[r2SCAN+rVV10 with HSE06 band edges] monoclinic HfTe3 (001) on cubic SrTiO3 (100) (remark: this method failed a lab check: a barrier's change between two metals on one substrate): Schottky barrier to the conduction band = 1.61 eV, Schottky barrier to the valence band = 1.72 eV
[r2SCAN+rVV10 with HSE06 band edges] 1L-MoTe2 supported on TiC (100) (remark: this method failed a lab check: a barrier's change between two contacts, against spectra): Schottky barrier to the conduction band = 0.578 eV, Schottky barrier to the valence band = 0.798 eV
[r2SCAN+rVV10 with HSE06 band edges] film of La (001) on YF3 (111): Schottky barrier to the conduction band = 2.63 eV
[r2SCAN+rVV10 with HSE06 band edges] hexagonal Ru (0001) on tetragonal SnO2 (100), fit 3 (remark: this method failed a lab check: a barrier's change between two metals on one substrate): Schottky barrier to the conduction band = -0.156 eV, Schottky barrier to the valence band = 3.01 eV
[r2SCAN+rVV10 with HSE06 band edges] cubic Ir (110) on rhombohedral LaAlO3 (10-14) (remark: this method failed a lab check: a barrier's change between two metals on one substrate): Schottky barrier to the conduction band = 2.28 eV, Schottky barrier to the valence band = 2.97 eV
[r2SCAN+rVV10 with HSE06 band edges] cubic YP (100) on cubic AlAs (100) (remark: this method failed a lab check: a barrier's change between two metals on one substrate): Schottky barrier to the conduction band = 1.66 eV, Schottky barrier to the valence band = 0.325 eV
[r2SCAN+rVV10 with HSE06 band edges] body-centered tetragonal In (101) on cubic Xe (111) (remark: this method failed a lab check: a barrier's change between two metals on one substrate): Schottky barrier to the conduction band = 2.77 eV, Schottky barrier to the valence band = 4.20 eV
[r2SCAN+rVV10 with HSE06 band edges] α-Al (111) on orthorhombic Ag2SO4 (001) (remark: this method failed a lab check: a barrier's change between two metals on one substrate): Schottky barrier to the conduction band = 0.808 eV, Schottky barrier to the valence band = 2.35 eV